Computed values

According to mBEEF, Ni5RuSi6 [Pmm2, orthorhombic] has an enthalpy of formation of -0.44 eV atom⁻¹.
According to r2SCAN meta-GGA, CaRbSbI6 [P312, trigonal] has a bulk modulus B of 10 GPa.
According to DFT (PBEsol), AlWV [P3m1, trigonal] has a calculated band-gap energy of 0.00 eV.
According to r2SCAN meta-GGA, Co6TaHf2Sc3 [Cmmm, orthorhombic] (using the Sc3Hf2TaIr6 cell parameters) has a calculated band-gap energy of 0.00 eV.
According to DFT (PBEsol), Ta2CdO6 [P42/mnm, tetragonal] has a stiffness matrix element C33 of 359.7 GPa, a stiffness matrix element C44 of 56.41 GPa, a Poisson's ratio (Voigt–Reuss–Hill average) of 0.332, a polycrystalline longitudinal sound velocity of 5.920 km s⁻¹, a transverse wave speed c_T in a polycrystalline solid of 2.966 km s⁻¹ and a Debye temperature (elastic) of 427.7 K.
According to r²SCAN+rVV10, Hf2SnSSe5 [P3m1] (+2% biaxial strain in the (0001) plane) has a reciprocal of the direction-averaged inverse hole effective mass of 0.312 mₑ.
According to PET-OMat-S (machine-learned potential), TiNiSi-type CoMnSi (+1% (001) biaxial strain) has a total energy per atom referenced to zero strain of 1.901 meV/atom and a ⟨σ_∥⟩ (tension positive) of 2.568 GPa.
At the PET-OMat-S (machine-learned potential) level, CuCoTa2 [I4/mmm, tetragonal] shows a cell volume per atom of 14.7 Å3/atom.
At the PET-OMat-S (machine-learned potential) level, Fe2MnSiGe [Pmma, orthorhombic] shows a ΔE relative to the P2/m configuration of 7.599 meV/atom.
At the DFT (PBEsol) level, Cd2Pb2STe3 [C2/m, monoclinic] shows a density of electronic states g(E) within roughly 0.2 eV on either side of the Fermi level of 0.101 states/eV per atom.
According to r2SCAN meta-GGA, AlYZn2 [Fm-3m] has a lowest optical phonon frequency at Γ (imaginary shown as negative) of 134.1 cm^-1.
According to WC, AgPd2RhMg4 [R-3m, rhombohedral] has a density of electronic states g(E) within roughly 0.2 eV on either side of the Fermi level of 0.421 states/eV per atom.
According to TASK, VSc2AsO8 [I-4, tetragonal] (ε = +2% along [001], all other strain components zero) (remark: doubtful: the differences between the cells may be largely numerical noise or rounding) has an effective mass of electrons of 3.42 mₑ.
According to r2SCAN meta-GGA, LaYSbBi [R3m, rhombohedral] ([11-20] axis strained uniaxially by -2%) has a lattice constant a of 4.549 Å, a lattice parameter c of 22.44 Å, a D_calc of 7.008 g/cm^3, an average nearest-neighbor distance of 3.166 Å, a shortest center-to-vertex distance in the Bi coordination polyhedron of 3.169 Å and a maximum first-shell Bi–neighbour separation r_max of 3.299 Å.
At the AM05 level, V2WC [Cmcm, orthorhombic] ([100] axis strained uniaxially by +1%) shows a density of electronic states g(E) within roughly 0.2 eV on either side of the Fermi level of 0.484 states/eV per atom.
At the optPBE-vdW level, CuRhMg2O6 [R3, rhombohedral] shows a density of electronic states g(E) within roughly 0.2 eV on either side of the Fermi level of 0.623 states/eV per atom.